{"compound": "CuGaPCl", "space_group": "R3m", "system": "+1.5% uniaxial strain along [0001]", "method": "DFT (PBE)", "calculated VBM–CBM gap [eV]": 1.27}
{"compound": "ordered Ba4PbAs0.5P0.5", "space_group": "Amm2, No. 38", "method": "PBEsol+D3(BJ)", "remark": "doubtful: it includes the strain energy of another functional's geometry", "formation energy [eV per atom]": -0.60}